Calculated properties

Q: What does HSE06 hybrid DFT give for the (11-20) facet of InGa2N2As in No. 156 (thickness t = 7.1 Å)?
A: The calculated band gap is 1.19 eV.

Task: estimate the HSE06 hybrid DFT result for Ba3MnN3 in No. 176.
Answer: calculated band gap 0.00 eV